First-principles data

r²SCAN predicts that PtTaF₆ (space group Fm-3m, #225) has a density ρ of 5.021 g/cc, an avg. NN distance rNN of 1.973 Å, a unit-cell parameter a of 8.654 Å and a mean Pt-site bond distance (CN = 6) of 2.418 Å.